We ran LAK on r²SCAN geometries on a Ga atom (bonded to 4 O; 3.17 Å from the defect) at an O vacancy holding two H (charge +2; as one H on metal and a hydroxyl; the missing O was bonded to 2 In and 1 Ga; nearest metals Ga at 1.8 Å, In at 2.3 Å, In at 2.4 Å, Ga at 3.2 Å and In at 3.4 Å) in amorphous InGaZnO₄ with a low mass density of 5.24 g cm⁻³ (remark: such values missed their lab check; a learned potential made the glass; the sign means little, as η is near 1) and found that its nuclear quadrupole coupling constant C_Q of ⁷¹Ga is 15.8 MHz.
When a Ga atom (bonded to 4 O at 1.81 to 1.92 Å) in amorphous indium gallium oxide with an atomic In:Ga ratio of 1:5 (non-defective cell, melt-quench realization 1) is calculated with r²SCAN with semicore states (remark: such values missed their lab check; a learned potential made the glass), the nuclear quadrupole coupling constant C_Q of ⁷¹Ga is 26.0 MHz.
We ran HSE06 on r²SCAN geometries on a Ga atom (bonded to 4 O at 1.81 to 1.97 Å) in amorphous multicomponent oxide with In, Ga and Zn cations in a mole ratio of 4:2:3 (non-defective cell, melt-quench realization 5) (remark: such values missed their lab check; a learned potential made the glass) and found that its nuclear quadrupole coupling constant C_Q of ⁷¹Ga is 17.8 MHz.
We ran r²SCAN on a Ga atom (bonded to 5 O; 2.49 Å from the defect) at an O vacancy holding one H (charge +1; as H on metal; the missing O was bonded to 1 In, 1 Ga and 2 Zn; nearest metals Zn at 1.6 Å, In at 2.0 Å, Ga at 2.5 Å, Zn at 3.1 Å and Zn at 3.3 Å) in amorphous multicomponent oxide with In, Ga and Zn cations in a mole ratio of 1:1:2 (remark: such values missed their lab check; a learned potential made the glass; includes a lasting rearrangement of the glass) and found that its nuclear quadrupole coupling constant C_Q of ⁷¹Ga is -27.0 MHz and its η (EFG) is 0.54.